Computed values

Li4HfS4 in I-42m by DFT (PBEsol) → elastic constant C13 18.06 GPa, elastic constant C33 29.67 GPa, elastic constant C44 10.80 GPa, Poisson's ratio (Hill average) 0.284, longitudinal speed of sound in a polycrystal 3.941 km/s, transverse speed of sound in a polycrystal 2.163 km/s
lithium gallium ditelluride in R-3m by DFT (PBEsol) → elastic constant C13 19.55 GPa, elastic constant C33 54.53 GPa, elastic constant C44 23.22 GPa, Drude plasma energy (mean over directions) 3.245 eV, Drude plasma energy (in the basal plane) 3.701 eV, Drude plasma energy (along c) 2.048 eV
HfPtAg in I4mm by DFT (PBEsol) → elastic constant C13 117.6 GPa, elastic constant C33 276.0 GPa, elastic constant C44 76.31 GPa, Poisson's ratio (Hill average) 0.330
Ge2MgS2Te in P3m1 by DFT (PBEsol) → elastic constant C13 31.01 GPa, elastic constant C33 69.85 GPa, elastic constant C44 19.49 GPa, Poisson's ratio (Hill average) 0.284, longitudinal speed of sound in a polycrystal 4.311 km/s, transverse speed of sound in a polycrystal 2.368 km/s
CaAg2S2 in P-3m1 by DFT (PBEsol) → elastic constant C13 49.52 GPa, elastic constant C33 103.9 GPa, elastic constant C44 33.15 GPa, Poisson's ratio (Hill average) 0.313, longitudinal speed of sound in a polycrystal 4.560 km/s, transverse speed of sound in a polycrystal 2.380 km/s
Be2LiGaSe4 in I-42m by DFT (PBEsol) → elastic constant C13 45.52 GPa, elastic constant C33 96.35 GPa, elastic constant C44 38.49 GPa, Poisson's ratio (Hill average) 0.277, longitudinal speed of sound in a polycrystal 4.811 km/s, transverse speed of sound in a polycrystal 2.673 km/s
BeCd5Te6 in R3 by DFT (PBEsol) → elastic constant C13 27.20 GPa, elastic constant C33 76.81 GPa, elastic constant C44 13.61 GPa, Poisson's ratio (Hill average) 0.331, longitudinal speed of sound in a polycrystal 3.306 km/s, transverse speed of sound in a polycrystal 1.661 km/s
PdCu2In in P4/mmm by DFT (PBEsol) → elastic constant C13 130.1 GPa, elastic constant C33 168.4 GPa, elastic constant C44 70.70 GPa, Poisson's ratio (Hill average) 0.355, longitudinal speed of sound in a polycrystal 4.565 km/s, transverse speed of sound in a polycrystal 2.163 km/s
Ba2CaCl6 in P-62m by DFT (PBEsol) → elastic constant C13 29.15 GPa, elastic constant C33 60.49 GPa, elastic constant C44 22.04 GPa, Poisson's ratio (Hill average) 0.310, longitudinal speed of sound in a polycrystal 4.175 km/s, transverse speed of sound in a polycrystal 2.191 km/s
BaMgTe2 in R-3m by DFT (PBEsol) → elastic constant C13 29.24 GPa, elastic constant C33 65.31 GPa, elastic constant C44 23.06 GPa, Poisson's ratio (Hill average) 0.301, longitudinal speed of sound in a polycrystal 3.498 km/s, transverse speed of sound in a polycrystal 1.865 km/s
RbY2TlTe4 in P-6m2 by DFT (PBEsol) → elastic constant C13 21.98 GPa, elastic constant C33 57.94 GPa, elastic constant C44 21.82 GPa, Poisson's ratio (Hill average) 0.261, longitudinal speed of sound in a polycrystal 3.118 km/s, transverse speed of sound in a polycrystal 1.774 km/s
Zr2PdIn in P4/mmm by DFT (PBEsol) → elastic constant C13 106.5 GPa, elastic constant C33 178.7 GPa, elastic constant C44 73.41 GPa, Drude plasma energy (mean over directions) 4.422 eV, Drude plasma energy (in the basal plane) 4.387 eV, Drude plasma energy (along c) 4.490 eV